First-principles data

When W3Mo3Al2 (R32) is calculated with r²SCAN, the density of states within about 0.2 eV of the Fermi level is 0.426 states/eV per atom. We ran HSE06 on TaNb4 (I4/mmm) (on the lattice of TaMo4) and found that its density of states within about 0.2 eV of the Fermi level is 1.085 states/eV per atom.